We ran hybrid DFT (HSE06) on PdPtNi2 (P4/mmm) (remark: without LO-TO splitting) and found that its top zone-centre optical mode is 238 cm^-1.

When WIn2BiO8 (Cmmm) is calculated with DFT (PBEsol), the calculated electronic band gap is 0.00 eV.